First-principles data

formula  space group  system  theory  result
Ba4P2ClBr  P2/m  -  DD-r²SCANH  theoretical direct band gap 2.479 eV
SrNiRuGe₂  I-4m2, No. 119  +3% equibiaxial strain in (001)  r²SCAN+rVV10  DOS near EF (about ±0.2 eV) 0.492 states/eV per atom; strain energy 18.00 meV atom⁻¹; mean in-plane normal stress in the tension-positive convention 4.737 GPa